Computed values

| crystal | space group | case | method | remark | result |
|---|---|---|---|---|---|
| magnesium chloride | P42/mnm, #136 | +2% biaxial strain parallel to (001) | DFT (PBE) | - | harmonic average of the effective mass of holes over crystal directions 1.681 m₀; E(ε) − E(0) 2.678 meV/atom; half-trace of the in-plane stress tensor (compression negative) 0.942 GPa |
| AlAs2Ga | Cm, #8 | - | r2SCAN+D3(BJ) | - | harmonic average of the effective mass of holes over crystal directions 0.244 m₀ |
| SnPbTeSe | Cm | - | DFT (PBE) | doubtful | harmonic average of the effective mass of holes over crystal directions 0.118 m₀ |
| cesium strontium bromide | Cm, #8 | at the lattice parameters of CsSrI3 | DFT (LDA) | doubtful: the cells may differ in a second way, such as a distortion that only some of them made, so their differences needn't come from the stated change | harmonic average of the effective mass of holes over crystal directions 2.304 m₀ |
| SeTe3Zn4 | P-4m2, #115 | - | MS2 | - | harmonic average of the effective mass of holes over crystal directions 0.226 m₀ |
| Hg2S5SnZn2 | Imm2, #44 | - | DFT (r2SCAN) | - | harmonic average of the effective mass of holes over crystal directions 1.469 m₀ |
| LiAg3Cl4 | C2/m | - | DFT (PBE) | doubtful | harmonic average of the effective mass of holes over crystal directions 0.991 m₀ |
| Mo2SSe7W2 | Cm, #8 | ε_biax = +1.5% in the (100) plane, all other strains zero | GFN1-xTB (tight binding) | - | harmonic average of the effective mass of holes over crystal directions 0.631 m₀; E(ε) − E(0) 4.767 meV/atom; half-trace of the in-plane stress tensor (compression negative) 2.604 GPa |